First-principles data

[r2SCAN+rVV10] Ni5Sr2Si3 (Ibam): majority-minus-minority spin polarisation of the current = 0.0 %, root mean square Fermi velocity = 2.94 10⁵ m/s, smallest principal plasma frequency = 2.67 eV, resistivity–MFP product = 15.3 10⁻¹⁶ Ω m², ρλ along the best axis = 10.2 10⁻¹⁶ Ω m², highest ρλ among the transport axes = 23.4 10⁻¹⁶ Ω m²
[DFT (PBE)] ZnMo3Ti4 (Im-3m): volume per atom = 16 Å³/atom